DFT results

compound; system; method; remark; c-axis optical effective mass of the undoped host at the same electron density in the rigid-band approximation [m0]; optical effective mass perpendicular to the c axis (undoped host, rigid bands, same electron concentration) [m0]
In-site-doped InN (P63mc, [Sn]/([Sn]+[In]) = 6.25%, N_Sn = 2.0×10²¹ cm⁻³); periodic array of neutral dopants, at the undoped r2SCAN lattice, no spin-orbit coupling; HSE06 on r2SCAN geometries; this method missed its lab check; 0.496; 0.536
InGaZnO4 (R3m) with V on 11.1% of the Zn sites (1.4×10²¹ cm⁻³); crystal with Ga and Zn in separate layers, periodic array of neutral dopants, at the undoped r2SCAN lattice, no spin-orbit coupling; HSE06 on r2SCAN geometries; this method missed its lab check; 0.534; 0.424